Crystal & Case & Method & Remark & O 1s BE (vs. E$_{vac}$ of the adsorbate-free surface, one-point calibration to experiment) [eV] & O 1s binding energy shift relative to the substrate peak [eV] \\
\hline
SiO$_2$(101) (α-cristobalite, single SiOH: 4.9 nm⁻²) & O atom (in C4H10AlO4; bonded to 2 O) of the adsorbed product of the step O-AlMe(OiPr)* + O3 → O-Al(OiPr)(OOOMe)* (earlier: AlMe2(OiPr) monomer binds at O-H and loses Me as CH4), surface coverage 0.61 nm⁻² & HSE06 ΔSCF on r2SCAN+rVV10 geometries & its lab check passed, but had no case like this; the product may have lower forms; less sure, as electrons probably drifted into a level that the hole pulls down & 540.88 & 2.93 \\
OH-terminated amorphous Al$_2$O$_3$ (7.2 OH nm⁻²) & surface O atom (bonded to H and 2 Al; donating an H bond to O; 2.5 Å below the adsorbate-free surface's top heavy atom) beside intact adsorbed BH3, surface coverage 0.90 nm⁻² & HSE06 ΔSCF on r2SCAN+rVV10 geometries & its lab check passed, but had no case like this; one small patch, and a learned potential made the glass; the surface is metastable, as it has a lower form; a bond of the surface opens & 538.05 & 2.06 \\
hydroxylated monoclinic HfO2(-111), with 2.3 terminal OH and 2.3 bridging OH per nm² & O atom (bonded to H and S; donating an H bond to O) of intact adsorbed MeSO3H, coverage 0.76 per nm² & PBEsol ΔSCF on r2SCAN+rVV10 geometries & its lab check passed, but had no case like this; at best metastable, as a reacted form is lower & 539.69 & 4.34 \\